formula & space group & system & theory & isotropic ¹⁴N hfcc [MHz] & nitrogen-14 anisotropic hyperfine parameter (A∥ − a)/2 [MHz] & e²Qq/h (¹⁴N) [MHz] & net spin within the atom's Voronoi cell [electrons] \\
\hline
wurtzite aluminum nitride & P6_3mc & (Va_N + Hf_Al) complex, charge -1, spin 1/2, about C1 symmetry, nucleus: N with 4 Al at 1.87 to 1.96 Å, 3.53 Å from the atom with the most spin, mean of 2 alike & DD-PBE0 on HSE06 geometries & 24.6 & 2.56 & -0.23 & 0.061 \\